According to r²SCAN+rVV10, a rearranged form of bare β-Ga2O3(010), after replacing 0.7 O per nm² by S (A = 1.37 nm² per surface cell) has an avg. Bader partial charge prior to modification, surface Ga binding 1 added S of 1.92 e, an average Bader charge on surface Ga atoms with 1 added S, after surface modification of 1.74 e, an initial mean bond distance to back-bonded O neighbors, intact bonds, for surface Ga that takes up 1 added S of 1.964 Å and a mean Ga–O back-bond length after modification, intact back bonds of surface Ga bonded to 1 added S of 1.965 Å.

According to r²SCAN+rVV10, the originally adsorbate-free (101) facet of anatase TiO2 after an uptake of 5.2 HF per nm² (A = 1.16 nm² per surface cell) has an avg. Bader partial charge prior to modification, surface Ti binding 1 added F of 2.30 e, an average Bader charge on surface Ti atoms with 1 added F, after surface modification of 2.42 e, an initial mean bond distance to back-bonded O neighbors, intact bonds, for surface Ti that takes up 1 added F of 1.912 Å and a mean Ti–O back-bond length after modification, intact back bonds of surface Ti bonded to 1 added F of 1.968 Å.

At the r²SCAN+rVV10 level, initially clean β-Si3N4(10-10) with 0.8 N/nm² replaced by Cl (3 Cl per N) (A = 1.32 nm² per surface cell) (remark: a rebuilt layer, which a real surface needn't reach) shows an avg. Bader partial charge prior to modification, surface Si binding 1 added Cl of 3.12 e, an average Bader charge on surface Si atoms with 1 added Cl, after surface modification of 3.18 e, an initial mean bond distance to back-bonded N neighbors, intact bonds, for surface Si that takes up 1 added Cl of 1.644 Å and a mean Si–N back-bond length after modification, intact back bonds of surface Si bonded to 1 added Cl of 1.734 Å.

According to r²SCAN+rVV10, a rearranged form of bare monoclinic HfO2(001), after replacing 2.8 O per nm² by 2 Br each (1.05 nm² cell) (remark: a rebuilt layer, which a real surface needn't reach) has an avg. Bader partial charge prior to modification, surface Hf binding 2 added Br of 2.65 e, an average Bader charge on surface Hf atoms with 2 added Br, after surface modification of 2.60 e, an initial mean bond distance to back-bonded O neighbors, intact bonds, for surface Hf that takes up 2 added Br of 2.116 Å and a mean Hf–O back-bond length after modification, intact back bonds of surface Hf bonded to 2 added Br of 2.110 Å.

According to r²SCAN+rVV10, Si(100)-(2×1), with one H on each dimer atom, after replacing 6.8 H per nm² by I (1.18 nm² cell) has an avg. Bader partial charge prior to modification, surface Si binding 1 added I of 0.68 e, an average Bader charge on surface Si atoms with 1 added I, after surface modification of 0.46 e, a ⟨d(Si–Si)⟩ of the intact back bonds before modification for surface Si bonded to 1 of the added I atoms of 2.373 Å and an average length of the unbroken Si–Si back bonds after surface modification, for surface Si atoms with 1 added I attached of 2.372 Å.

At the r²SCAN+rVV10 level, initially bare Cu(110), after adsorbing 1.4 I per nm² (0.72 nm² cell) shows an avg. Bader partial charge prior to modification, surface Cu binding 1 added I of 0.00 e, an average Bader charge on surface Cu atoms with 1 added I, after surface modification of 0.07 e, a ⟨d(Cu–Cu)⟩ of the intact back bonds before modification for surface Cu bonded to 1 of the added I atoms of 2.474 Å and an average length of the unbroken Cu–Cu back bonds after surface modification, for surface Cu atoms with 1 added I attached of 2.497 Å.

According to r²SCAN+rVV10, OH-terminated α-cristobalite SiO2(101) (4.9 single Si-OH per nm²) after uptake of 4.9 HF per nm² (A = 1.63 nm² per surface cell) has an avg. Bader partial charge prior to modification, surface Si binding 1 added F of 3.35 e, an average Bader charge on surface Si atoms with 1 added F, after surface modification of 3.37 e, an initial mean bond distance to back-bonded O neighbors, intact bonds, for surface Si that takes up 1 added F of 1.618 Å and a mean Si–O back-bond length after modification, intact back bonds of surface Si bonded to 1 added F of 1.609 Å.

At the r²SCAN+rVV10 level, RuAl(110) + 23.9 F/nm² (adsorbed on the bare surface) (A = 1.00 nm² per surface cell) (remark: a rebuilt layer, which a real surface needn't reach; r2SCAN+rVV10's magnetism here may be an artefact) shows an avg. Bader partial charge prior to modification, surface Ru binding 1 added F of -1.83 e, an average Bader charge on surface Ru atoms with 1 added F, after surface modification of -0.07 e, an initial mean bond distance to back-bonded Al neighbors, intact bonds, for surface Ru that takes up 1 added F of 2.576 Å and a mean Ru–Al back-bond length after modification, intact back bonds of surface Ru bonded to 1 added F of 2.678 Å.